Computed values

ωB97M-V/C-PCM//B3LYP-D4 predicts that the cleavage of the Zn–S bond by aqueous OH⁻ in the Zn(OH)(H2O)2-SH cluster model of ZnS (3 extra explicit H2O, [etchant] = 1 M, hydrolysis pathway) (remark: this method missed its lab check; includes the metal's uptake of water; the metal may hold too few waters) has a free energy of the pre-reaction complex with respect to the isolated reactants at 25 °C of -55.5 kJ/mol, a free energy of activation (ΔG‡) measured from the separate reactants for replacing the Zn-S bond with Zn-O at 25 °C of 10.3 kJ/mol and a free energy of the product complex with respect to the isolated reactants at 25 °C of -3.7 kJ/mol. transition-state theory with Eckart tunneling on PBE0-D3(BJ)//ωB97X-D3(BJ) gives the gas-phase protolysis Ta(N(CH3)2)5 + CH3CH(CH3)OH → Ta(CH3CH(CH3)O)(N(CH3)2)4 + HN(CH3)2 (remark: the same calculation in ωB97M-V missed its lab check on rates; overstated, as the saddle lies below the reactants) a log10 of the high-pressure-limit rate constant (cm³ molecule⁻¹ s⁻¹) at 100 °C of -14.7, a log10 of the high-pressure-limit rate constant (cm³ molecule⁻¹ s⁻¹) at 200 °C of -15.2, a log10 of the high-pressure-limit rate constant (cm³ molecule⁻¹ s⁻¹) at 300 °C of -15.5 and a log10 of the high-pressure-limit rate constant (cm³ molecule⁻¹ s⁻¹) at 400 °C of -15.6. PBEsol predicts that ZnO with 8.33% cation-site Be doping in the layered-hexagonal (h-BN-type) phase, layers held planar (epitaxially strained to the (0001) plane of the wurtzite phase at -2% biaxial strain, single Zn44Be4O48 SQS) (remark: not checked against measurements) has an energy above the wurtzite film of 309.1 meV per formula unit. r²SCAN+rVV10 gives Gd-substituted m-phase Hf0.25Zr0.75O2 (P21/c) with a Gd cation fraction of 6.25% and a compensating O-vacancy fraction of 1.56% (relaxed lattice parameters and positions (zero stress), one Zr23Hf7Gd2O63 SQS, no configurational averaging) an average Bader charge of Gd of 2.20 e, an average Bader charge of Zr of 2.68 e, an average Bader charge of Hf of 2.72 e and an average Bader charge of O of -1.35 e. r²SCAN+rVV10 predicts that the reaction O-H* + ZnEt2 → O-ZnEt* + C2H6 (first ligand exchange) on hydroxylated (0001) slab of hexagonal La2O3 bearing 10.0 OH per square nanometer of surface (1.20 nm² surface cell) (remark: this method missed its lab check on barriers) has an E_a from the adsorbed state of 0.84 eV, a transition state energy with respect to the isolated reactants of -0.44 eV, an energy barrier of the reverse surface reaction, from adsorbed products of 1.66 eV and an overall activation energy, largest rise from any state to a later one, with desorption included of 0.84 eV. r²SCAN+rVV10 predicts that one Bi atom on a free-standing 1H-MoS2 sheet with a MoS3 vacancy complex cut from the top side, three S neighbours of the missing Mo being absent (where the adatom comes to rest after approaching the upper face) has a nearest-neighbour Bi–S distance of 2.73 angstrom. ωB97X-D3(BJ) predicts that the entrance-channel complex of the gas-phase TiH2F2 + BH3 → TiH3F + BH2F exchange reaction (calculated as a singlet) has a r_B–F (bond formed during the reaction) of 3.33 angstrom and a Mayer bond index of the B-F bond that the reaction creates of 0.00. r²SCAN+rVV10 predicts that a free-standing (010) slab of polar orthorhombic (Pca21) ZrO2 with 6 cation layers (polar axis c, 2×1 cell, bare, doped with 1 La for Zr and 1 interstitial H per 54 Å² cell, dopants in the middle layers) (remark: not checked against measurements; the doped film is only metastable) has an average bond-vector change from doping in the 1-from-surface cation layer, both-face mean of 0.12 angstrom, an average bond-vector change from doping in the 2-from-surface cation layer, both-face mean of 0.21 angstrom and an average bond-vector change from doping in the 3-from-surface cation layer, both-face mean of 0.21 angstrom. HSE06 ΔSCF gives an O atom (bonded to 1 H at 0.97 Å, 1 Si at 1.68 Å and 1 Zr at 2.36 Å; bonded to the added H; 0.3 Å into the amorphous Hf0.5Zr0.5O2 from the SiO2/Hf0.5Zr0.5O2 interface nearest the channel's lower face) at interstitial H (charge +1; 1.0 Å into the amorphous Hf0.5Zr0.5O2 from the SiO2/Hf0.5Zr0.5O2 interface nearest the channel's lower face) in a stack of Hf0.5Zr0.5O2-on-SiO2 dielectric stack on the (001) surface of silicon (remark: atoms' shifts narrowly missed their lab check; one small model of the interface; includes this model's interface dipole) an O 1s core-level shift relative to the mean binding energy inside the defect-free amorphous SiO2 on the channel's upper face of 2.19 eV. RPBE//rev-vdW-DF2 gives *CH3CH(CH3)OH → *CH3CH(CH3)O + *H on Mo(110) predosed with bromine to 5.3 atoms nm⁻² (surface cell area 1.12 nm²) a change in transition-state energy from the clean surface, with both energies relative to the gas of 0.57 eV. r²SCAN+rVV10//rev-vdW-DF2 predicts that the Langmuir–Hinshelwood step Al(CH3CH(CH2)CH3)2* + NiCl2* → Al(CH3CH(CH2)CH3)2Cl* + NiCl* on the Al-terminated Ni2Al3(10-11) slab (remark: the same calculation in rev-vdW-DF2 missed its lab check; a lower path, on which other bonds change too, may exist) has a ΔE‡ from the separately adsorbed reactants of 1.12 eV. RPBE on r²SCAN geometries predicts that the point defect In_i in orthorhombic Mo2C (Pbcn) (remark: not checked against measurements) has a dissolution energy of In, referenced to bulk In of 7.87 eV.